According to PBE0-D3(BJ), the gas-phase reaction [In(iPr)3]2 → 2 In(iPr)3 (remark: the dimer is a loose pair) has a dissociation enthalpy at 298 K of 43.7 kJ/mol and a reaction entropy at 298 K and 1 bar of 251 J/(mol K). According to ωB97M-V/SMD//B3LYP-D4, the first intermediate in the aqueous cleavage of the Si-O bond of Si(OSiH3)2F-OSiH3 (a cluster model of SiO2) by F⁻ (3 further explicit waters, etchant at 1 mol/L, associative path; at this point: adduct) has a Si-O Wiberg bond order (bond to the leaving group) of 0.66, an intrinsic atomic orbital charge on the central Si of 1.93 e and an intrinsic atomic orbital charge on the leaving O of -1.00 e. At the r2SCAN with HSE06 band edges level, interstitial P in B-Nb2O5 (space group C2/c) (in the growth that favours it most, with chemical potentials relative to the elements of -1 eV for P) (remark: a lower state may be missing; not checked against measurements) shows a formation energy with Fermi level at valence band top (charge +4) of -10.27 eV. At the one-shot HSE06 on r2SCAN+rVV10 orbitals and geometries level, a free-standing (001) slab of polar orthorhombic (Pca21) Hf0.5Zr0.5O2 with 2 cation layers (polar c axis, alternating Hf and Zr planes, relaxed in-plane lattice parameters, as-cut areas used, clean surfaces labeled by the as-cut polarization) (remark: not checked against measurements) shows an energy of the crystal that it was cut from relative to the bulk monoclinic (P21/c) phase of 66.7 meV per cation. At the PBEsol ΔSCF on r2SCAN+rVV10 geometries level, an O atom (in CH3O3S; bonded to S, and to Zr of the surface; one of 3 alike) of the adsorbed product of the step OH* + MeSO3H → O3SMe* + H2O on hydroxylated (-111) surface of monoclinic ZrO2 with 4.5 bridging OH groups per nm² (0.75 nm⁻² coverage) (remark: its lab check passed, but had no case like this; the product may have lower forms) shows a core-level O 1s binding energy (from the vacuum level of the adsorbate-free surface, calibrated to one measured line) of 537.14 eV and a core-level O 1s binding-energy shift (relative to the substrate's own line) of 2.31 eV. At the HSE06 + one-dimensional multiphonon theory level, the (F(i)–H(i)) defect complex in quartz (silicon(IV) oxide) (space group P3_221, #154) (total magnetic moment 1 μB for q = +1 and 0 μB for q = 0, metastable configuration at q = +1) (remark: one charge would lose its carrier to a band; from an extrapolated curve; near or past the s-wave limit, so it only shows fast capture; such values missed their lab check badly, and real capture can be far faster) shows a direct multiphonon capture cross-section at 300 K (hole capture at charge 0) of 1.8e-19 cm², a direct multiphonon capture cross-section at 150 K (hole capture at charge 0) of 1.5e-22 cm², a direct multiphonon capture cross-section at 450 K (hole capture at charge 0) of 3e-18 cm², a direct multiphonon capture coefficient at 300 K (hole capture at charge 0) of 1e-12 cm³/s and an activation energy of the capture cross-section near 300 K (hole capture at charge 0) of 0.21 eV. At the DD-r2SCAN level, Si on N's site next to a vacancy of N in β-Si3N4 (space group P63/m) (on the N site with 3 Si neighbours at a mean 1.74 Å and the N site with 3 Si neighbours at a mean 1.74 Å, net spin 1 μB at charge -1 and 0 μB at charge -2) (remark: one charge is never the lowest (negative U); such values missed their lab check) shows a relaxation energy (charge -1, from the geometry of charge -2) of 0.83 eV, a Huang Rhys factor (charge -1, from the geometry of charge -2) of 17, an effective phonon energy (charge -1, along the -1/-2 configuration coordinate) of 40 meV, a relaxation energy (charge -2, from the geometry of charge -1) of 0.76 eV, a Huang Rhys factor (charge -2, from the geometry of charge -1) of 16 and an effective phonon energy (charge -2, along the -1/-2 configuration coordinate) of 39 meV. According to r2SCAN+rVV10, an Al atom (bonded to 3 Cl, and to N of the surface) of intact adsorbed AlCl3 on uncovered, distorted (100) face of TaN in its cubic phase (0.65 nm⁻² coverage) (remark: the thin slab distorts; the surface is metastable, as it has a lower form) has a shortest bond length Al-Cl of 2.09 Å, a longest bond length Al-Cl of 2.21 Å, a bond length Al-N (to the surface) of 1.83 Å and a height above the adsorbate-free surface's top heavy atom of 2.1 Å. At the r2SCAN level, Mn_Ru at the Σ5 (310)[001] STGB of CsCl-type RuAl (substitutional at a Ru site 2.5 Å from the GB plane, one solute per 0.84 nm²) (remark: not checked against measurements) shows a segregation energy from a substitutional site in bulk RuAl (negative if bound) of 0.39 eV. According to r2SCAN, wurtzite Al0.75Sc0.25N doped with 8.33% La on the cation sites (ε = -2% (biaxial), (0001) film, Al32Sc12La4N48 SQS supercell, collective wurtzite-to-wurtzite inversion via the layered-hexagonal geometry) (remark: not checked against measurements) has a switching barrier of 471.1 meV per formula unit, an energy of the reversed state relative to the start, with the dopants left in place of 19.6 meV per formula unit and a spontaneous polarization (half the charge switched along c) of 121.5 μC/cm². According to PBEsol, polar orthorhombic (Pca21) Hf0.5Zr0.5O2 with La on 6.25% of the cation sites and compensating vacancies on 1.56% of the O sites ((111) film at -1% biaxial strain, one quasi-random Hf15Zr15La2O63 cell, uniform polarization reversal with the polar and spacer layers swapping roles) (remark: the same calculation in r2SCAN+rVV10 missed its lab check; real films switch at far lower fields) has an intrinsic coercive field from the path's steepest slope (forward) of 7.9 MV/cm and an intrinsic coercive field from the path's steepest slope (backward) of 5.6 MV/cm. At the PBE0-D3(BJ)//ωB97X-D3(BJ) level, gaseous MoF5(OH) (name: pentafluoro(hydroxo)molybdenum) (remark: not checked against measurements) shows a vertical ionization energy of 13.52 eV, an adiabatic ionization energy of 11.69 eV, a vertical electron affinity of 3.00 eV, an adiabatic electron affinity of 3.65 eV and an anion vertical detachment energy of 4.21 eV. According to B2GP-PLYP-D3(BJ)//ωB97X-D3(BJ), ZrCl2(NCO)⁺ formation from gas-phase ZrCl3(NCO) (e⁻ + ZrCl3(NCO) → ZrCl2(NCO)⁺ + Cl + 2e⁻) (remark: not checked against measurements) has a thermochemical threshold energy at 0 K of 12.58 eV. According to ωB97M-V//ωB97X-D3(BJ), the gas-phase dissociative electron attachment e⁻ + WCp2 → WCp⁻ + Cp (remark: not checked against measurements; a ground state's spin is unsure) has a thermochemical threshold energy at 0 K of 5.25 eV. According to harmonic transition-state theory on r2SCAN+rVV10//rev-vdW-DF2, the reaction Ir(acac)3* → Ir(acac)2* + acac* on Si-terminated IrSi(011) (axes b < a < c) (acac: acetylacetonate) (remark: the same calculation in rev-vdW-DF2 missed its lab check on barriers; DFT didn't follow the whole path) has a log10 of the forward rate constant in s⁻¹ (200 °C) of 1.6, a log10 of the forward rate constant in s⁻¹ (300 °C) of 3.6, a log10 of the forward rate constant in s⁻¹ (400 °C) of 5.0, a log10 of the backward rate constant in s⁻¹ (300 °C, per site at unit coverages) of -29.6 and a log10 of the reaction probability per collision from the gas (300 °C) of 0.0. At the r2SCAN+rVV10 level, the reaction N-AlCl2* + H → N-AlCl* + HCl (ligand's removal by a hydrogen atom; following N-H* + AlCl3 → N-AlCl2* + HCl; the grafted Al is bonded to one N and two NH2 of the surface) on AlN(10-10) with NH2 on every surface Al and H on every surface N, one per atom (0.93 nm² slab cell) shows a H-Cl distance at the transition state (a bond that the reaction forms) of 1.40 Å, a Al-Cl distance at the transition state (a bond that the reaction breaks) of 2.84 Å and a lower bound on the transition state's imaginary frequency of 85 cm-1.